crystal; case; functional; remark; result
H-terminated Si(001)-(2×1) slab with both in-plane lattice constants changed by −3.0%; neutral Al atom on Si's site, simulation box cross-sectional area: 2.22 nm2; HSE06-D3(BJ)//r2SCAN+rVV10; "its electronic state is in doubt; its k-points omit Γ, so the gap may be too wide"; "calculated gap of the thin slab with its surface states (with Al in the ninth atomic layer) 0.19 eV; highest occupied level of the slab (with Al in the ninth atomic layer, relative to vacuum) -5.01 eV; lowest unoccupied level of the slab (with Al in the ninth atomic layer, relative to vacuum) -4.82 eV"
rhombohedral LaAlO3; Co_i, at the lowest point of the migration energy curve; DFT-HSE06; "rough, as the host's stress is far from linear; a rival form or path lies close; the supercell may bias an open shell's anisotropy; depends on the cell's size; not checked against measurements"; "lowest principal elastic dipole moment at charge 0 (positive sign: defect expands the lattice) 9.6 eV; middle principal value of the elastic dipole tensor P_ij at q = 0 (positive = expands the crystal) 15.5 eV; largest principal value of the elastic dipole tensor in charge state 0 (positive for lattice expansion) 22.3 eV"
vacant Si site near the boundary between Si3N4 and a Si(001) substrate; 3.8 Å into Si from interface 1, 4-fold Si-coordinated site; DFT-HSE06; "one site in one model; shallow levels aren't counted; the defect moves or rebonds away from this site; includes a wider rearrangement of the stack; the carrier is trapped on other atoms nearby; its rebonding leaves an atom further out short of a bond"; "q(E_F = E_VBM), Si 2 e; q(E_F = E_C), Si -2 e"
diffusion of the interstitial H along the coincidence interface of C54 TiSi2(001) with Ru(0001); matched at 1:3 surface cells, rotated by 29.9°, Ru strained by 2% and 1.4%, with a the shortest axis and c the longest; DFT-PBEsol; "the same calculation in r2SCAN missed its lab check; an idealized interface; the defect probably lies lower away from the interface"; energy change on moving the defect from bulk TiSi2 to the boundary (negative if energetically favourable) -0.10 eV